Calculated properties

Within r2SCAN meta-GGA, the C_{O}–F_{i} pair in alpha-quartz silica (P3_221, #154) (charge +1) is found to have a Bader charge of Si (one atom 3.3 Å from the defect's centre) of 3.23 e, a Bader charge of O (one atom 3.4 Å from the defect's centre) of -1.61 e and a Bader charge of Si (one atom 3.6 Å from the defect's centre) of 3.23 e.
A surface Si atom (bonded to 3 Si, and to N of the adsorbate; 0.3 Å below the adsorbate-free surface's top heavy atom; one of 2 alike) beside intact adsorbed Al(NMe2)3 on adsorbate-free Si(100) with buckled Si-Si dimers in a p(2×2) arrangement (coverage 0.85 per nm²) was studied in r2SCAN on r2SCAN+rVV10 geometries, where its Bader charge of Si (ground state) equals 0.42 e, its Bader charge of Si (with the core hole, counting its charge) equals -0.48 e and its range of the initial-state Si 2p3/2 shifts over the like atoms (highest less lowest) equals 0.08 eV.